DFT results

an O vacancy near the interface of orthorhombic HfO2(100) on amorphous SiO2, 1.8 Å into the orthorhombic HfO2 from interface 1, at a site bonded to 3 Hf; HSE06 (remark: one site in one model; this method missed its lab check); isotropic Hf-177 hyperfine coupling of the atom with the most spin (charge state -1) 75.3 MHz